First-principles data

[r2SCAN] amorphous InGaZnO4 (a-InGaZnO4), O atom (bonded to 1 In, 2 Ga and 1 Zn; 3.89 Å from the defect) at interstitial H (charge -1; as H on metal; nearest metals Ga at 1.8 Å, In at 2.0 Å, Ga at 2.9 Å, In at 2.9 Å and In at 3.0 Å) (remark: not checked against measurements; a learned potential made the glass; usually not the lowest form at this charge; without the cell's charged background, about 0.2 eV higher per unit of positive charge; with the core hole its sign may differ): initial-state oxygen 1s core-electron binding energy minus its mean value in the film without defects = 0.51 eV, initial-state O 1s core-level binding energy shift relative to the same atom in the defect-free structure = -0.01 eV